When pyrochlore scandium disilicate is calculated with DFT-r2SCAN, the total magnetic moment per atom is 0.00 Bohr magnetons per atom.
When TaLiSe3 [#5] is calculated with DFT-r2SCAN, the total magnetic moment per atom is 0.00 Bohr magnetons per atom.
We ran DFT-r2SCAN on HfP2 [Pnma] and found that its total magnetic moment per atom is 0.00 Bohr magnetons per atom.
We ran DFT-PBE on OsLu2 [#140] and found that its total magnetic moment per atom is 0.00 Bohr magnetons per atom.
When yttrium oxyfluoride (YOF) [#166] is calculated with r2SCAN+rVV10, the total magnetic moment per atom is 0.00 Bohr magnetons per atom.
We ran DFT-r2SCAN on CsLi2O3H3 [#11] and found that its total magnetic moment per atom is 0.00 Bohr magnetons per atom.
When LiMgI3 [C2/m] is calculated with r2SCAN+rVV10, the total magnetic moment per atom is 0.00 Bohr magnetons per atom.
When Mg3TeO6 [R3] is calculated with DFT-r2SCAN, the total magnetic moment per atom is 0.00 Bohr magnetons per atom.
We ran r2SCAN+U on Sr2CuFeO5 [Pmmm] and found that its total magnetic moment per atom is 0.49 Bohr magnetons per atom.
When Nb2YCN2 [#164] is calculated with DFT-PBE, the total magnetic moment per atom is 0.00 Bohr magnetons per atom.
When Cu2Ti [#191] is calculated with DFT-r2SCAN, the total magnetic moment per atom is 0.63 Bohr magnetons per atom.
When Ir4AcB4 [#86] is calculated with DFT-r2SCAN, the total magnetic moment per atom is 0.00 Bohr magnetons per atom.
We ran DFT-r2SCAN on TiZr2HgS6 [#156] and found that its total magnetic moment per atom is 0.00 Bohr magnetons per atom.
We ran r2SCAN+rVV10 on GaRuAc2 [#59] and found that its total magnetic moment per atom is 0.00 Bohr magnetons per atom.
We ran r2SCAN+rVV10 on Ba2ZnCl6 [Pc] and found that its total magnetic moment per atom is 0.00 Bohr magnetons per atom.
We ran DFT-r2SCAN on AlPt3 [#225] and found that its total magnetic moment per atom is 0.00 Bohr magnetons per atom.
We ran DFT-PBE on Nb2CN [R-3m] and found that its total magnetic moment per atom is 0.00 Bohr magnetons per atom.
When VMgLiO4 [#63] is calculated with r2SCAN+rVV10, the total magnetic moment per atom is 0.00 Bohr magnetons per atom.
We ran DFT-r2SCAN on Pt2Ir3Ru3P4 [#215] and found that its total magnetic moment per atom is 0.00 Bohr magnetons per atom.
We ran r2SCAN+rVV10 on PtBaSbH [#156] and found that its total magnetic moment per atom is 0.00 Bohr magnetons per atom.
We ran r2SCAN+U+rVV10 on MoFeO4Cl [#129] and found that its total magnetic moment per atom is 0.00 Bohr magnetons per atom.
When PtW [#123] is calculated with DFT-PBE, the total magnetic moment per atom is 0.00 Bohr magnetons per atom.
When Ru2LaSi2 [#139] is calculated with DFT-PBE, the total magnetic moment per atom is 0.00 Bohr magnetons per atom.
When LiBC3 [#25] is calculated with r2SCAN+rVV10, the total magnetic moment per atom is 0.00 Bohr magnetons per atom.